Calculated properties

SnLuNa$_{3}$O$_{5}$ [C2/m], gap: HSE06, wavelength: 589, thickness: 500
functional: r²SCAN with independent particles and HSE06's gap, where absorption reaches 1 per μm
remark: by direct transitions alone, 0.14 eV above the indirect gap
optical absorption edge taken at α = 1 μm⁻¹: 4.61 eV

PbAgCa [P6$_{3}$/mmc]
functional: r²SCAN
net magnetization: 0.00 μ_B/atom

IrRhRbF$_{6}$ [Pmmm]
functional: r²SCAN
formation energy from the elements: -1.75 eV per atom

chromium diiodide (CrI$_{2}$) [Pmmn]
functional: GGA-PBE
ρ$_{calc}$: 4.27 g cm⁻³
E$_{compound}$ − E$_{competing}$ phases: 92 meV per atom
energy of cohesion: 2.54 eV per atom
experiment: CrI2 (phase not stated): density 5.1 g/cm³ (298 K), cohesive energy 2.65 eV per atom (heats of formation)

AgSrSi$_{3}$ [I4mm]
functional: r²SCAN
mean atomic volume: 19.8 Å3/atom

UO2(OH)2 [Cmce]
functional: HSE
calculated lowest direct bandgap: 3.91 eV

Na$_{4}$Cs$_{2}$Te$_{3}$ [I4/mmm]
functional: HSE
calculated lowest direct bandgap: 2.85 eV

Si$_{2}$N$_{3}$H$_{3}$F$_{2}$ [Fdd2]
functional: HSE
calculated band gap: 6.25 eV

K₂ZnTe₂ [I4/mmm], start: HSE06
functional: derived from G0W0 from HSE06
ΔE$_{g}$ (G₀W₀ − HSE06): 1.17 eV

RuSr$_{2}$H$_{6}$ [Fm$\bar{3}$m]
functional: GGA-PBE
K$_{0}$: 49 GPa

AlScGdLi [F$\bar{4}$3m]
functional: r²SCAN
shear modulus G: 32 GPa
Young's modulus of elasticity: 81 GPa

Be$_{2}$Ti$_{5}$B$_{4}$ [Imm2]
functional: r²SCAN
mean atomic volume: 10.9 Å3/atom

Ir$_{2}$La$_{7}$P$_{6}$ [P$\bar{3}$m1]
functional: GGA-PBEsol
ρ$_{calc}$: 6.61 g cm⁻³
N(E$_{F}$): 0.35 per eV per atom

LaHg2F7 [Imm2]
functional: r²SCAN
ρ$_{calc}$: 8.18 g cm⁻³
energy of cohesion: 3.80 eV per atom

GdHBr [R$\bar{3}$m]
functional: r²SCAN+rVV10
ρ$_{calc}$: 6.31 g cm⁻³
E$_{compound}$ − E$_{competing}$ phases: -48 meV per atom
energy of cohesion: 4.12 eV per atom
N(E$_{F}$): 0.11 per eV per atom

FeLi$_{4}$O$_{5}$ [P$\bar{1}$]
functional: r²SCAN+U
calculated band gap: 0.79 eV

TaMn4As4F [I-4]
functional: r²SCAN+rVV10
net magnetization: 0.00 μ_B/atom

Li2Ir3B2 [Pbam]
functional: GGA-PBE
ρ$_{calc}$: 12.72 g cm⁻³
E$_{compound}$ − E$_{competing}$ phases: 9 meV per atom
energy of cohesion: 5.82 eV per atom
N(E$_{F}$): 0.17 per eV per atom

Cu$_{4}$Zr$_{3}$Mg [Im$\bar{3}$m]
functional: GGA-PBE
net magnetization: 0.00 μ_B/atom

Al$_{2}$Cd$_{2}$Te$_{5}$ [Imm2]
functional: HSE
calculated band gap: 1.35 eV

SrAlO$_{4}$B [P2$_{1}$2$_{1}$2$_{1}$], compare: mixture
functional: GGA-PBEsol
V$_{0}$ (PBEsol): 11.25 Å3/atom
PBEsol formation enthalpy ΔH$_{f}$ at 0 K: -2.926 eV per atom

Rh$_{3}$Co$_{2}$V$_{11}$ [P$\bar{4}$m2]
functional: r²SCAN
calculated band gap: 0.00 eV

PbCo$_{2}$Sc$_{2}$ [P4/mbm]
functional: r²SCAN
K$_{0}$: 89 GPa

KPtIO6 [P312]
functional: HSE
calculated band gap: 3.91 eV